VW3N4 in Pmm2, neutral C interstitial, 32-atom cell | r2SCAN+SOC | density of electronic states g(E) within roughly 0.4 eV on either side of the Fermi level 0.423 states/eV per atom
Zr2NiSi2 in C2/m, Sb substituting for Si (4-fold site), 1 in 12 | DFT-LDA (remark: doubtful: it includes the strain energy of another functional's geometry) | ΔE_sub 1.2 eV
PdNb₂S₄Se₂ in C2/m, No. 12 | vdW-DF3-opt2 | average volume per atom 20 Å3/atom
Ti₄GaC₂Se(11-20) in P-6m2, No. 187, 4.7 Å thick layer | HSE06 hybrid DFT (remark: doubtful: it includes the strain energy of another functional's geometry) | E_surf 2.3 J m-2
KSnBr3 in Cmcm, (100) surface, 4.3 Å film | DFT-LDA | ionisation energy 5.5 eV
NpSb in Fm-3m, No. 225, Bi_Sb, 1 out of 16 | DFT (PBEsol) | density of electronic states g(E) within roughly 0.4 eV on either side of the Fermi level 3.525 states/eV per atom | near-EF spin polarization 94.90 % | net spin magnetization integrated over the cell 63.04 Bohr magnetons | largest on-site spin moment 3.615 Bohr magnetons
Nb8Ir in Fmmm | DFT (PBEsol) | average volume per atom 17 Å3/atom
SrCa₂Ag₉ in C2/m, No. 12 | r2SCAN meta-GGA | density of electronic states g(E) within roughly 0.4 eV on either side of the Fermi level 0.396 states/eV per atom
La₂AsSe(1 1 0) in P4/mmm, No. 123, 6.1 Å thick layer | DFT (PBEsol) | E_surf 0.7 J m-2
FeCo₆P₄ in P-6m2, No. 187 | HSE06 hybrid DFT (remark: not the ground state; doubtful: the cell isn't fully relaxed) | density of electronic states g(E) within roughly 0.4 eV on either side of the Fermi level 0.194 states/eV per atom | near-EF spin polarization 19.24 % | largest on-site spin moment 3.265 Bohr magnetons
La₂YLuO₆ in P2₁/c, No. 14 | TASK | calculated widest band gap in the vicinity of the Fermi level 5.674 eV | calculated energy of the lowest unoccupied state relative to the highest occupied state 5.674 eV
Bi₃SbGa₂Te₉ in Cm, No. 8, nanosheet, 2 ML | r2SCAN+rVV10 | mean nearest-neighbour distance 2.856 Å | distance between the outermost atomic planes 18.64 Å | average layer-to-layer distance 10.69 Å
Ga4Al6P2Sb3As5 in C2 | MACE-MPA-0 (machine-learned potential) | polycrystalline longitudinal sound velocity 5.123 km/s | vt (polycrystal) 2.775 km/s | Debye temperature ΘD from the average sound velocity 317.1 K
YbPdTl in P31m, Zr substituting for Yb, 1 in 9 | HSE06 hybrid DFT (remark: doubtful) | density of electronic states g(E) within roughly 0.4 eV on either side of the Fermi level 0.452 states/eV per atom
Mg₄RhGa in I4/mcm, No. 140, V_Rh⁰, cell size N_atoms = 24 | optB88-vdW | density of electronic states g(E) within roughly 0.4 eV on either side of the Fermi level 0.386 states/eV per atom
Hf₂TiSe₄Te₂ in C2/m, No. 12 | MS0 (remark: doubtful: it includes the strain energy of another functional's geometry) | formation energy per atom -1.1 eV atom⁻¹
Mg₂CdZn₂O₅ in C2, No. 5 | HSE06 hybrid DFT | calculated widest band gap in the vicinity of the Fermi level 2.909 eV | calculated energy of the lowest unoccupied state relative to the highest occupied state 2.909 eV
pyrite-type PdN₂, Ta_Pd, 1 out of 16 | DFT (PBEsol) (remark: doubtful) | ΔE_sub -0.9 eV
YIrGa in Pnma, No. 62 | r2SCAN meta-GGA | density of electronic states g(E) within roughly 0.4 eV on either side of the Fermi level 0.567 states/eV per atom
CsMnTe₂ in P-1, No. 2, V_Te⁰ (3-fold site), cell size N_atoms = 32 | HSE06 hybrid DFT (remark: doubtful: the moment doesn't fit the electron count, so bands are partly filled on this k-mesh) | calculated widest band gap in the vicinity of the Fermi level 0.506 eV | calculated energy of the lowest unoccupied state relative to the highest occupied state 0.000 eV | net spin magnetization integrated over the cell 1 Bohr magnetons | largest on-site spin moment 4.398 Bohr magnetons
Ba₂Ir₃O₉ in I23, No. 197, N_O (site 1 of 2), 1 out of 18 | optPBE-vdW (remark: doubtful: it includes the strain energy of another functional's geometry) | ΔE_sub 3.0 eV
La₃W₂N₆ in I4/mmm, No. 139, Bᵢ⁰, 33-site supercell, all Δμ = 0 relative to the elemental phases | MACE-MPA-0 (machine-learned potential) | formation enthalpy 1.3 eV
Mo₃VSeTe₇ in P3m1, No. 156, As_Te (site 6 of 7), 1 out of 21 | rVV10 (remark: doubtful: the moment doesn't fit the electron count, so bands are partly filled on this k-mesh) | calculated energy of the lowest unoccupied state relative to the highest occupied state 0.000 eV
stannite Cu₂CdGeSe₄, Zn_Cu, 1 out of 8 | HSE06 hybrid DFT | calculated energy of the lowest unoccupied state relative to the highest occupied state 0.000 eV
KAg2SbSe4 in I-42m, neutral K vacancy, 32-atom cell | HSE06 hybrid DFT (remark: doubtful: the result may have an error that comes from the set-up or the analysis) | calculated widest band gap in the vicinity of the Fermi level 0.842 eV
NaCl-type InAs, N_As, 1 out of 16 | DFT (PBEsol) | density of electronic states g(E) within roughly 0.4 eV on either side of the Fermi level 0.451 states/eV per atom
NiPdSe₂ in Pnnm, No. 58 | r2SCAN meta-GGA | average volume per atom 17 Å3/atom
In₂GaBAs₄ in Pm, No. 6, N_As (site 7 of 8), 1 out of 16 | HSE06 hybrid DFT | ΔE_sub 1.5 eV
CoAlSi in F-43m, No. 216, Co_Al⁰, 24-site supercell, all Δμ = 0 relative to the elemental phases | DFT-LDA (remark: doubtful: it includes the strain energy of another functional's geometry) | formation enthalpy 0.7 eV
AlSb in P4₂/mnm, No. 136 | HSEsol | calculated band gap 1.3 eV [measured: AlSb (zincblende, F-43m): band gap 1.58 eV (300 K)]
Ag₃CuIn₈ in P422, No. 89, V_Ag⁰ (site 3 of 3), 24-site supercell, all Δμ = 0 relative to the elemental phases | r2SCAN meta-GGA | formation enthalpy 0.4 eV
CaY₂Au₂CuIn₃(1 1 0) in Amm2, No. 38, 3.6 Å thick layer | DFT (PBEsol) | density of electronic states g(E) within roughly 0.2 eV on either side of the Fermi level 0.790 states/eV per atom